Simulation summary

1. ordered In$_{0.5}$Ga$_{0.375}$Al$_{0.125}$Se [P-42m], neutral aluminum-on-indium antisite (AlIn), 32 atoms/cell: r2SCAN+SOC density of states within about 0.4 eV of the Fermi level 0.112 states/eV per atom
2. VMoMn$_4$ [F-43m], iron on the manganese site (Fe$_{\mathrm{Mn}}$), 1-in-16 replacement: DFT-LDA density of states within about 0.4 eV of the Fermi level 1.431 states/eV per atom
3. TaCo4Ag [F-43m]: r2SCAN-L density of states within about 0.4 eV of the Fermi level 1.125 states/eV per atom, spin polarisation near the Fermi level -48.51 %, largest spin moment on one atom 1.111 μB
4. Ta$_4$V$_3$C$_7$ [R-3m], phosphorus on the carbon site (P$_{\mathrm{C}}$) (site 4 of 4), with 4.76% phosphorus: HSE06 hybrid DFT density of states within about 0.4 eV of the Fermi level 0.349 states/eV per atom